interstitial H in amorphous Ga-Zn oxide (Ga:Zn = 2:1), 168-atom sample no. 3
functional: HSE06 hybrid DFT
remark: a learned potential made the glass; not checked against measurements; the RPA puts such levels lower in energy
E_CBM − ε(+1/-1) for the lowest-energy site at each q (hydride only at q = -1): -0.36 eV
+1/-1 transition level depth below the conduction band edge, from the global-minimum site of each charge state: -0.21 eV